OFR2 predicts that CuWS4 in P2/c has an average DOS within approximately ±0.4 eV of the Fermi level of 0.496 states/eV per atom.
r2SCAN+D3(BJ) gives Mo₆Al₇ in R3̄m (+2% uniaxial deformation along [0001]) an average DOS within approximately ±0.4 eV of the Fermi level of 0.541 states/eV per atom, an elastic strain energy of 6.042 meV per atom and an axial stress under uniaxial loading (tensile positive) of 6.667 GPa.
revTPSS predicts that CaCdCu4O6 in Pmm2 (+0.5% biaxial strain in the (001) plane) has an average DOS within approximately ±0.4 eV of the Fermi level of 0.294 states/eV per atom.
PBEsol gives LaCr₁₂ in I4/mmm an average DOS within approximately ±0.4 eV of the Fermi level of 1.188 states/eV per atom.
SCAN gives HfZrSe2Te2 in P-3m1 (-0.5% biaxial strain in the (0001) plane) an average DOS within approximately ±0.4 eV of the Fermi level of 0.191 states/eV per atom.
r²SCAN predicts that NpGe₃ in P4/mmm has an average DOS within approximately ±0.4 eV of the Fermi level of 0.651 states/eV per atom and a maximum local spin moment of 3.408 Bohr magnetons.
r²SCAN predicts that Mn₃Pd₅ in P2/m has an average DOS within approximately ±0.4 eV of the Fermi level of 0.371 states/eV per atom and a maximum local spin moment of 4.275 Bohr magnetons. As measured, Mn3Pd5 (orthorhombic, Cmmm) has an ordered moment of 3.4 μB (powder, for Mn, other of two inequivalent Mn sites, neutron diffraction).
PBEsol predicts that HfZr₂VN₄ in Cm (-0.75% uniaxial deformation along [100]) has an average DOS within approximately ±0.4 eV of the Fermi level of 0.404 states/eV per atom, a maximum local spin moment of 0.927 Bohr magnetons, an elastic strain energy of 0.786 meV per atom and an axial stress under uniaxial loading (tensile positive) of -2.817 GPa.